Computed values

When Ti6VCrMn8 (I4/mmm) is calculated with PBEsol, the average volume per atom is 12.3 Å^3/atom.
We ran LDA on trigonal RbTlZn2Sb2 (P-3m1, trigonal) (remark: doubtful: it includes the strain energy of another functional's geometry) and found that its formation energy is -0.16 eV per atom.
We ran PBEsol on tetragonal Ti5WMn4 (P4/mmm, tetragonal) and found that its lowest q = 0 optical phonon frequency ν_opt (minus sign if imaginary) is 45.80 1/cm.
When CdGeO3 (R-3c) (at 20 GPa) is calculated with PBEsol, the εs is 20.5.